Calculated properties

With r2SCAN+D3(BJ), we obtain for C18H15NO2 (P21) (remark: doubtful: the cell isn't fully relaxed) a calculated smallest direct gap of 3.335 eV.
Calculations on C3H3N7O3 (No. 2) (+1.6% biaxial strain in the (100) plane, other dimensions held) with r2SCAN+D3(BJ) yield a calculated smallest direct gap of 3.385 eV.
Calculations on LaInS2 (R-3m) (-3% biaxial strain in the (0001) plane) with PBEsol yield a calculated smallest direct gap of 1.452 eV.
Calculations on C10H6Tl2F4N4 (No. 12) (at 3 GPa) with r2SCAN+D3(BJ) yield a calculated smallest direct gap of 1.966 eV.
With HSE06+D3, we obtain for C7H8N4Te (No. 4) (-1% biaxial strain in the (010) plane) a calculated smallest direct gap of 2.442 eV.
Calculations on Cs2ZnSi (No. 63) (-3% biaxial strain in the (001) plane, other dimensions held) with SCAN yield a calculated smallest direct gap of 0.728 eV.
With GW (G0W0@r2SCAN), we obtain for Cs2SnCl4I2 (I4/mmm) a calculated smallest direct gap of 3.598 eV and a median energy of the optical transitions of 10.47 eV.
Calculations on MoGe2 (No. 180) with r2SCAN (remark: doubtful: the gap is so narrow that the bands may be crossed or inverted) yield a calculated smallest direct gap of 0.391 eV.
Calculations on SnSi3As4S4 (No. 1) with M06-HF yield a calculated smallest direct gap of 6.138 eV.
With LDA, we obtain for ordered GaSe0.625S0.375 (No. 156) (at 1 GPa) a calculated smallest direct gap of 0.886 eV.
As measured, unstrained BaO (NaCl type, Fm-3m) has a smallest direct gap of 3.98 eV (single crystal, 2 K, direct gap at X point). Calculations on NiAs-type BaO (No. 194) (-2.4% biaxial strain in the (11-20) plane, other dimensions held) with evGW0@r2SCAN yield a calculated smallest direct gap of 3.928 eV and a median energy of the optical transitions of 9.564 eV.
Calculations on Ta3N5 (Cmcm) (+1.5% uniaxial strain along [001]) with HSE06 yield a calculated smallest direct gap of 2.448 eV.